Calculated properties

LAK on r2SCAN geometries gives an O atom (bonded to 1 In, 1 Ga and 1 Zn; 3.60 Å from the defect) at interstitial H (charge +1; as a hydroxyl; nearest metals Zn at 2.3 Å, In at 2.6 Å, Ga at 2.8 Å, Zn at 2.9 Å and Ga at 2.9 Å) in amorphous InGaZnO_x (In/Ga/Zn molar ratio 1/3/2) (remark: such values missed their lab check; a learned potential made the glass; includes a lasting rearrangement of the glass) a quadrupole coupling C_Q of ¹⁷O of 4.70 MHz.